compound, symmetry, system, lab value, theory, remark, result
Li2SiSe3, Imm2, cell parameters taken from Li2GeSe3, -, r2SCAN meta-GGA, -, lowest optical phonon at the zone centre (negative if imaginary) 61.13 cm⁻¹
RaMgPH, P3m1, "(0001) biaxial strain, ε = -1%", -, r2SCAN meta-GGA, -, static dielectric constant 14.0
purple gold (AuAl2), -, -, formation enthalpy = -30.2 kcal/mol (298 K), PET-OMat-S (machine-learned potential), -, formation energy -0.44 eV per atom
MgLi2SnSSe3, Cm, -, -, PET-OMat-S (machine-learned potential), without LO-TO splitting, highest zone-center phonon frequency 349 cm⁻¹
wolframite indium niobate, -, [100]–[010] shear strain: +1.5%, -, TASK, -, theoretical smallest direct gap 4.452 eV
SbGa3Se4S2, Cm, -, -, r2SCAN meta-GGA, -, formation energy -0.56 eV per atom
T′-La2PdO4, -, -, -, r²SCAN+rVV10, -, theoretical band gap 0.00 eV
Sn3Si6C, Imm2, +3% biaxial strain in the (001) plane, -, DFT (PBEsol), -, theoretical band gap 0.00 eV
RbKH2Cl4, I422, -, -, DFT (PBEsol), doubtful, hole mass (harmonic mean over directions) 1.397 m_e
BAl4As4Sb, I-4m2, -, -, HSE06 hybrid DFT, -, theoretical smallest direct gap 1.065 eV
SrCu3S4, Cmmm, -, -, r2SCAN meta-GGA, -, density 3.838 g/cm³; mean distance to the nearest neighbour 2.377 Å; lattice constant a 6.545 Å; lattice constant b 12.87 Å; lattice constant c 4.177 Å; mean distance from S to its 3 nearest neighbours 2.273 Å
In3B2NAs4, R3m, -, -, SOGGA, -, theoretical band gap 0.00 eV
Zn5S4Se, Cm, -, -, HSE06 hybrid DFT, -, theoretical band gap 2.95 eV
In3AlP4, I-42m, -, -, r²SCAN+D4, -, mean electronic relative permittivity 8.874; long-wavelength refractive index (mean over directions) 2.979
LiBeP, R-3m, -, -, r2SCAN meta-GGA, -, mean electron effective mass 0.32 electron masses
SiBiSe3, R-3, -, -, r²SCAN+D3(BJ), -, formation energy -0.48 eV per atom